DFT results

rock salt-type AlN:Zn,W (25% Zn, 8.33% W, relative to all cations), stress-free, one quasi-random Al32Zn12W4N48 cell
functional: DFT-r2SCAN
remark: not checked against measurements
unit-cell edge length a: 4.154 Å